Simulation summary

* antiperovskite Mn3RhN (space group Pm-3m, no. 221): DFT-r2SCAN mean atoms-in-molecules (AIM) charge on Mn 0.91 e, mean atoms-in-molecules (AIM) charge on Rh -1.12 e, mean atoms-in-molecules (AIM) charge on N -1.62 e
* TlClO3 (thallous chlorate) (space group R3m, no. 160): DFT-r2SCAN mean atoms-in-molecules (AIM) charge on Tl 0.86 e, mean atoms-in-molecules (AIM) charge on Cl 2.13 e, mean atoms-in-molecules (AIM) charge on O -1.00 e
* La2YGa2 (space group C2/m, no. 12): DFT-r2SCAN mean atoms-in-molecules (AIM) charge on La 1.09 e, mean atoms-in-molecules (AIM) charge on Y 1.26 e, mean atoms-in-molecules (AIM) charge on Ga -1.72 e
* orthorhombic SrTcO3: DFT-r2SCAN mean atoms-in-molecules (AIM) charge on Sr 1.63 e, mean atoms-in-molecules (AIM) charge on Tc 2.10 e, mean atoms-in-molecules (AIM) charge on O -1.24 e
* CaPdGe3 (space group P2/m, no. 10): DFT-r2SCAN mean atoms-in-molecules (AIM) charge on Ca 1.42 e, mean atoms-in-molecules (AIM) charge on Pd -0.82 e, mean atoms-in-molecules (AIM) charge on Ge -0.20 e
* La2Ni3AuSn4 (space group P-4m2, no. 115): DFT-r2SCAN mean atoms-in-molecules (AIM) charge on La 1.54 e, mean atoms-in-molecules (AIM) charge on Ni -0.57 e, mean atoms-in-molecules (AIM) charge on Au -1.04 e, mean atoms-in-molecules (AIM) charge on Sn -0.08 e
* Sc2PtAlS (space group P4/nmm, no. 129): DFT-r2SCAN mean atoms-in-molecules (AIM) charge on Sc 1.66 e, mean atoms-in-molecules (AIM) charge on Pt -3.35 e, mean atoms-in-molecules (AIM) charge on Al 1.60 e, mean atoms-in-molecules (AIM) charge on S -1.57 e
* NaGeSbO5 (space group Pna21, no. 33): DFT-r2SCAN mean atoms-in-molecules (AIM) charge on Na 0.91 e, mean atoms-in-molecules (AIM) charge on Ge 2.49 e, mean atoms-in-molecules (AIM) charge on Sb 3.13 e, mean atoms-in-molecules (AIM) charge on O -1.31 e